Simulation summary

Formula; Symmetry; Theory; Result
YbNiGe; Pnma; r²SCAN; "electron occupation of the 5d subshell per ytterbium atom 2.1; centroid of the occupied Yb 5d PDOS (EF = 0) -3.56 eV; electron occupation of the 4f subshell per ytterbium atom 13.6; centroid of the occupied Yb 4f PDOS (EF = 0) -0.36 eV; electron occupation of the 3d subshell per nickel atom 8.8; centroid of the occupied Ni 3d PDOS (EF = 0) -1.84 eV"
Sr(OH)2·H2O; Pmc21; r2SCAN+rVV10; "electron occupation of the 2p subshell per oxygen atom 5.1; centre of gravity of the occupied O 2p states with respect to the top of the valence band -2.06 eV; electron occupation of the 1s subshell per hydrogen atom 0.3; centre of gravity of the occupied H 1s states with respect to the top of the valence band -5.35 eV"
NaAs4O6Br; Pnma; r2SCAN+rVV10; "electron occupation of the 4s subshell per arsenic atom 1.4; centre of gravity of the occupied As 4s states with respect to the top of the valence band -7.64 eV; electron occupation of the 4p subshell per arsenic atom 1.7; centre of gravity of the occupied As 4p states with respect to the top of the valence band -4.55 eV; electron occupation of the 2p subshell per oxygen atom 4.9; centre of gravity of the occupied O 2p states with respect to the top of the valence band -4.02 eV"
C9H13N5O6; P-1; r2SCAN+rVV10; "electron occupation of the 2p subshell per carbon atom 2.5; centre of gravity of the occupied C 2p states with respect to the top of the valence band -5.38 eV; electron occupation of the 1s subshell per hydrogen atom 0.6; centre of gravity of the occupied H 1s states with respect to the top of the valence band -6.48 eV; electron occupation of the 2p subshell per oxygen atom 4.6; centre of gravity of the occupied O 2p states with respect to the top of the valence band -3.62 eV"
YFe4Ga; F-43m; r²SCAN; "electron occupation of the 4d subshell per yttrium atom 2.5; centroid of the occupied Y 4d PDOS (EF = 0) -2.48 eV; electron occupation of the 3d subshell per iron atom 6.7; centroid of the occupied Fe 3d PDOS (EF = 0) -2.48 eV; electron occupation of the 4s subshell per gallium atom 1.3; centroid of the occupied Ga 4s PDOS (EF = 0) -6.78 eV"
Sc2Mo4Ga3C3; C2/c; r²SCAN; "electron occupation of the 3d subshell per scandium atom 1.8; centroid of the occupied Sc 3d PDOS (EF = 0) -2.54 eV; electron occupation of the 4d subshell per molybdenum atom 5.1; centroid of the occupied Mo 4d PDOS (EF = 0) -3.39 eV; electron occupation of the 4s subshell per gallium atom 1.0; centroid of the occupied Ga 4s PDOS (EF = 0) -7.02 eV"
Pt2Al; Pnma; r²SCAN; "electron occupation of the 5d subshell per platinum atom 9.1; centroid of the occupied Pt 5d PDOS (EF = 0) -3.70 eV; electron occupation of the 3p subshell per aluminum atom 2.2; centroid of the occupied Al 3p PDOS (EF = 0) -4.89 eV"
VCl3; P-1; r2SCAN+U+rVV10; "electron occupation of the 3d subshell per vanadium atom 3.4; centre of gravity of the occupied V 3d states with respect to the top of the valence band -1.84 eV; electron occupation of the 3p subshell per chlorine atom 5.4; centre of gravity of the occupied Cl 3p states with respect to the top of the valence band -2.67 eV"